| compound | symmetry | case | method | remark | result |
|---|---|---|---|---|---|
| Na + Rh system (two neutral atoms in free space) | - | interaction energy as a fraction of the bare internuclear repulsion, lowest state identified | scalar-relativistic r2SCAN | not checked against measurements | V(r)/[Z₁Z₂e²/(4πε₀r)] at a separation of 1.1 Å 0.00791; V(r)/[Z₁Z₂e²/(4πε₀r)] at a separation of 1.2 Å 0.00541; V(r)/[Z₁Z₂e²/(4πε₀r)] at a separation of 1.3 Å 0.00368; V(r)/[Z₁Z₂e²/(4πε₀r)] at a separation of 1.4 Å 0.00251; V(r)/[Z₁Z₂e²/(4πε₀r)] at a separation of 1.5 Å 0.00173; V(r)/[Z₁Z₂e²/(4πε₀r)] at a separation of 1.6 Å 0.00121 |
| first intermediate of Si-N bond cleavage by OH⁻ in the silicon nitride cluster model SiH(OH)2-NHSiH3 in aqueous solution | - | 3 further explicit waters, etchant at 1 mol/L, associative path; at this point: adduct | ωB97M-V/SMD//B3LYP-D4 | - | Si–N(leaving group) Wiberg bond index 0.70; IAO atomic charge at the Si centre 1.58 e; leaving-nitrogen IAO charge -1.17 e |
| interstitial O in amorphous In-Ga-Zn-O with an In:Ga:Zn atomic ratio of 5:1:6 | - | at a site where it rests at charge 0 as a peroxide ion, with O bonded to In at 2.20 Å, In at 2.28 Å, In at 2.55 Å, and O bonded to In at 2.23 Å, In at 2.28 Å, Zn at 2.40 Å, Fermi level at the conduction band minimum, against ½O2 | HISS | a learned potential made the glass; not checked against measurements, and a related check on crystals missed; one site in one model | formation energy in charge state 0 0.71 eV |
| oxidation of the Si–Ge bond in SiH2(GeH3)-GeH3 (a cluster model of SiGe) by aqueous H2O2 in the presence of NH3 | - | +3 explicit H2O, [preassociated etchant] = 1 M, stepwise oxidation | r2SCAN-D4/SMD//B3LYP-D4 | this method missed its lab check; the change with temperature is unreliable; ωB97M-V's barriers for Ge and SiGe are far above those from measured etch rates | log10 of the Eyring rate constant per bond (s⁻¹) at 80 °C and 1 M preassociated etchant 3.1 |
| elementary step Ta(CO)3* + * → Ta(CO)2* + CO* on Al-terminated Al3Ta(110) | - | - | r2SCAN+rVV10//rev-vdW-DF2 | the same calculation in rev-vdW-DF2 missed its lab check | forward activation barrier from the adsorbed reactant 1.56 eV |
| silicon replacing aluminum paired with carbon replacing nitrogen at the 180-degree domain wall on (10-10) in wurtzite AlN | - | zigzag polarity-inversion boundary IDB*, defect charge 0, crystal coordinates (0.333, 0.667, 0) and (-0.333, 0.333, 0) on the nonpolar parent's axes, one defect per 93 Å² of interface | PBEsol on r2SCAN+rVV10 geometries | not checked against measurements | defect-to-DW binding energy (positive means attraction) 0.055 eV; magnitude of the defect energy difference between the two domains 0.000 eV |
| amorphous mixed oxide of indium, gallium and zinc in the atomic proportions 1:1:2 | - | H atom (neighbours Zn at 1.73 Å (which has 3 O), Zn at 1.96 Å (4 O); nearest O at 2.28 and 2.52 Å) at interstitial H (charge 0; as H on metal; nearest metals Zn at 1.7 Å, Zn at 2.0 Å, Ga at 2.6 Å, Ga at 3.3 Å and In at 3.3 Å) | r²SCAN | a learned potential made the glass; the structure isn't a minimum in HSE06; this form is never the stable one in HSE06 | ¹H Fermi contact hyperfine coupling 755 MHz; smallest-magnitude principal value of the ¹H hyperfine tensor 753 MHz; ¹H HFCC (intermediate-magnitude principal component) 754 MHz; ¹H A-tensor principal value (largest by absolute value) 757 MHz |
| α-cristobalite SiO2(101) with 4.9 NH2 per nm² | - | gain peak (mostly the umbrella of CH3 bonded to Si) in the infrared difference spectrum (after less before, reacting groups only, field normal to the surface, 20 cm-1 line width) of the step N-H* + SiMe3(NMe2) → N-SiMe3* + HNMe2, 1.6 nm² cell | r2SCAN+rVV10 | not checked against measurements; one of several forms of this termination; the product may have lower forms | IR intensity increase ΔI per cell, as one line of the same peak height 23 km/mol |
| TiCl4 at bare θ-TaN(0001) with Ta termination | - | coverage 1.12 per nm², reacted: split into TiCl2 (on Ta) and 2 × Cl (on Ta), 2 Ti-Cl bonds opened | vdW-DF2 | the same calculation in r2SCAN+rVV10 missed its lab check; the surface is metastable, as it has a lower form; other products may be lower | adsorption energy with surface reaction, referenced to the gas-phase molecule (exothermic negative) -3.35 eV |
| amorphous In-Ga-Zn oxide (In:Ga:Zn = 1:3:6) | - | Ga atom (neighbours O at 1.85, 1.88 and 1.92 Å; H at 1.56 Å; nearest metal Zn at 2.88 Å; 1.56 Å from the defect) at interstitial H (charge -1; as H on metal; nearest metals Ga at 1.6 Å, Zn at 2.1 Å, In at 2.7 Å, Zn at 3.2 Å and Ga at 3.3 Å) | LAK on r2SCAN geometries | such values missed their lab check; a learned potential made the glass; usually not the lowest form at this charge; includes a lasting rearrangement of the glass | ⁷¹Ga quadrupolar coupling constant C_Q -23.0 MHz; η_Q 0.26 |
| amorphous mixed oxide of indium, gallium and zinc in the atomic proportions 2:1:1 | - | O atom (bonded to 3 In at 2.00 to 2.07 Å), quenched sample no. 1, free of defects | r2SCAN with semicore states | such values missed their lab check; a learned potential made the glass | C_Q (e²qQ/h) of ¹⁷O 5.08 MHz |
| splitting of the adsorbed aluminum acetylacetonate complex Al(acac)I2 into surface-bound Al(acac)I and I species on Al3Sc(111) terminated by a mixed Al–Sc plane | - | acac: acetylacetonate | optB88-vdW//rev-vdW-DF2 | the same calculation in rev-vdW-DF2 missed its lab check | forward activation barrier from the adsorbed reactant 0.16 eV; E_TS relative to the gas-phase reactant -2.28 eV |
| bare W(110) | - | reaction HfCp(NMe2)3 → Hf(C5H5)(NMe2)2* + NMe2* (HfCp(NMe2)3 = (cyclopentadienyl)tris(dimethylamido)hafnium) at a full inhibitor layer of benzotriazole (bound by benzotriazole → C6H5N3*; 2.0 per nm²), 1.48 nm² cell, gas at 10 Pa | transition-state theory on optB88-vdW//r2SCAN+rVV10 | not checked against measurements; an unconfirmed saddle; the product can fall back, so it assumes a further step that takes 1 s; with estimated vibrations | log10 of the site-normalized net reaction rate in s⁻¹ at 150 °C, with competing channels neglected -24.6; log10 of the site-normalized net reaction rate in s⁻¹ at 250 °C, with competing channels neglected -23.5; log10 of the site-normalized net reaction rate in s⁻¹ at 350 °C, with competing channels neglected -22.9 |
| a shorted capacitor of wurtzite AlN (0001) between IrO2-ended SrIrO3(001) electrodes | - | 8 cation planes thick, cubic perovskite SrIrO3 strained to fit the film, single domain | r2SCAN+rVV10 | not checked against measurements; an electrode reconstructed; an interface reacted | E_z in the film (+z along the out-of-plane polarization) -2.8 MV/cm |
| In-doped Si3Ge (P-4m2, 1.5×10²¹ cm⁻³, 12.5% of Ge sites substituted) | - | ordered-alloy model without spin-orbit coupling, periodic arrangement of neutral dopant atoms, undoped bulk r2SCAN cell dimensions | TASK on r2SCAN geometries | not checked against measurements; the mass is rough, as the band is strongly mixed | folding-corrected band slope dE/dk at the Fermi surface relative to the undoped band's 0.98 |
| amorphous mixed oxide of indium, gallium and zinc in the atomic proportions 1:2:1 | - | Zn atom (bonded to 4 O; to 5 O without the defect; 2.51 Å from the defect) at an O vacancy holding one H (charge -1; as H on metal; the missing O was bonded to 1 In, 2 Ga and 1 Zn; nearest metals Ga at 1.8 Å, In at 2.0 Å, In at 2.2 Å, Zn at 2.5 Å and In at 3.2 Å) | LAK on r2SCAN geometries | such values missed their lab check; a learned potential made the glass; the structure isn't a minimum in HSE06; metals trap two of the electrons, and in HSE06 such forms are almost never as stable as charge +1 | ⁶⁷Zn C_Q 21.1 MHz |
| gas-phase dissociation Hf(NMe2) → Hf + NMe2 | - | - | CCSD(T)//ωB97X-D3(BJ) | not checked against measurements; an atom's spin-orbit lowering may be too small | dissociation energy at 0 K 4.02 eV |
| gas-phase dissociative electron attachment e⁻ + Cu(OH)(Me-amd) → Cu(Me-amd) + OH⁻ | - | Me-amd: N,N'-dimethylacetamidinato | PBE0-D3(BJ)//ωB97X-D3(BJ) | not checked against measurements | thermodynamic threshold (T = 0 K) 1.70 eV |
| beta-Ga2O3 | - | (Al_{Ga} + Ga_{i}) complex, charge +1, at a 4-fold site of Ga, Cs symmetry, local vibrational mode: the only one | RPBE at r2SCAN's lattice | its lab check passed, but had no case like this; the structure may be metastable in r2SCAN | mode frequency (harmonic) 884 cm-1 |
| gaseous CH2=NH | - | name: methanimine | ωB97X-D3(BJ) | - | length of the C–H bond 1.096 Å; C–N distance 1.263 Å; length of the N–H bond 1.021 Å |
| Al-doped rutile TiO2 with 2 Al replacing Ti and 1 O vacancy per 16 formula units | - | (101) film strained to lattice-match MoO2, minimum-energy configuration among those sampled, P1 space group, ideal rutile coordinate system | GGA-PBEsol | the same calculation in r2SCAN+rVV10 missed its lab check; the rutile cell can't hold a distortion that may lower it; for one orientation of the dopants; the cell is polar, so this may be a frozen ferroelectric's response; r2SCAN+rVV10 missed a lab check of how strain shifts anatase's soft mode; undoped rutile TiO2 comes out much too soft | soft-mode frequency along the a axis 49 cm-1; frequency of the b-polarised soft phonon 49 cm-1; frequency of the soft mode polarized along c 49 cm-1; ratio of the soft-mode dielectric strength to the ionic permittivity along a 0.64; proportion of the ionic dielectric response along b arising from the soft phonon 0.66; fraction of the c-axis ionic permittivity due to the soft mode 0.10 |
| thermal ALD of TiSi2 on Si-terminated C54-TiSi2(111) from TiF4, then SiH3CH3 | - | doses: 10 Pa for 2 s then 100 Pa for 10 s, with 5 s purges | a mean-field microkinetic model on r2SCAN+rVV10//rev-vdW-DF2 (worse than guessing on published processes) | this model missed its lab check; some by-products' volatility is assumed; saturation is unsure, as dense layers rebuild the surface; no growth of TiSi2, with solid C favoured; that may be false, as this functional puts deposition too far uphill | net Si gain per ALD cycle at a substrate temperature of 300 °C 0.00 atoms/nm²; net Ti gain per ALD cycle at a substrate temperature of 300 °C 0.00 atoms/nm² |
| dissociative ionization of gaseous Sn(SiH3)2 to Sn(SiH3)⁺ + SiH3 + 2e⁻ by electron impact | - | - | CCSD(T)//ωB97X-D3(BJ) | not checked against measurements | thermodynamic threshold (T = 0 K) 9.33 eV |
| monoclinic ZrO2 | P2_1/c, monoclinic | Co_{i}, using elemental reference phases for the atomic chemical potentials | HSE | a lower state may be missing; a hybrid suits this metal reservoir poorly; not checked against measurements | formation energy (E_F = E_g/2) 0.76 eV; preferred defect charge q with the electron chemical potential at mid-gap 2 e; formation energy in the +3 charge state with the Fermi level at the valence band maximum -5.76 eV; formation energy in the +2 charge state with the Fermi level at the valence band maximum -4.50 eV; formation energy in the +1 charge state with the Fermi level at the valence band maximum -1.40 eV; formation energy in the 0 charge state with the Fermi level at the valence band maximum 3.02 eV |